DFT results

r²SCAN+rVV10 predicts that one Pb atom on free-standing monolayer 1T-PtS2 with one S vacancy in the upper face (at the transition state for passing through) has a Hirshfeld-partitioned spin magnetization on Pb of 0.00 μ_B and a M_tot of 0.0 μ_B.